First-principles data

[r2SCAN+rVV10] hexagonal TiB2(0001)/orthorhombic GeF2(101) junction (remark: this method failed a lab check: work of separation): ideal work of separation (W_sep) = 3.81 J/m²